## glassy Ge₂₉Sb₁₈S₅₃
r2SCAN+rVV10 results
remark: a learned potential made the glass; its conductivities tend to be high
κ_min (Cahill-Pohl, 300 K): 0.39 W/mK
κ_min (Cahill-Pohl, high-T limit): 0.40 W/mK
longitudinal acoustic (LA) sound velocity vLA: 2.96 km s⁻¹
transverse sound velocity: 1.65 km s⁻¹